cubic cadmium(II) telluride (CdTe) in I-43d, no. 220 by r²SCAN+rVV10 -> net spin moment 0.00 μ_B/atom
tetragonal NbSiBi in P4/nmm, no. 129 by r2SCAN -> net spin moment 0.00 μ_B/atom
cubic actinium phosphide (AcP) in Fm-3m, no. 225 by HSE06 -> net spin moment 0.00 μ_B/atom
Na2Ba2YB3N6 in Fmmm by HSE06 -> cell volume per atom 15.3 Å³/atom
TaW2Mo in Immm, (010) surface by r2SCAN -> surface energy γ 3.28 J m⁻²
YSnF7 in P21 by r²SCAN, averaged at 300 K, over all directions -> avg. m_h* 20.94 m_e
rhombohedral strontium nitride chloride (Sr2NCl) in R-3m, no. 166 by r2SCAN -> E_f -1.68 eV atom⁻¹
tetragonal ThPb2O4 in I4/mmm, no. 139 by r²SCAN, over all directions -> average electron effective mass 0.35 m_e
monoclinic MgBe3C4O12 in C2, no. 5, (10-2) slab by r²SCAN+rVV10 (remark: a learned potential puts a cut that couldn't be used 0.06 J/m² lower) -> ionisation energy I at the semilocal level 8.95 eV, semilocal electron affinity χ = E_vac − E_C 2.33 eV
Ba2LaYSnOS2 in P4/nmm by r²SCAN+rVV10 -> E_f -2.30 eV atom⁻¹
monoclinic W16NbTa15O87Te in Cm, no. 8 by HSE06 -> computed band gap E_g 2.35 eV
orthorhombic VTiB3 in Cmcm, no. 63, (101) slab by PBEsol -> surface energy γ 3.67 J m⁻²
cubic RhAcGe3 in Pm-3n, no. 223 by r2SCAN -> calculated density 8.90 g/cc, cohesion energy 4.72 eV atom⁻¹, DOS(E_F) 0.415 per eV per atom
monoclinic Zr2AuAg3Ca2O8 in P2, no. 3 by HSE06 -> computed band gap E_g 3.52 eV
trigonal molybdenum sulfoselenide (MoSeS) in P-3m1, no. 164 by r2SCAN -> electronic part of the relative permittivity at the r²SCAN level 12.34
monoclinic AgC2O2 in P2_1/c, no. 14 by r²SCAN+rVV10 -> E_f -0.40 eV atom⁻¹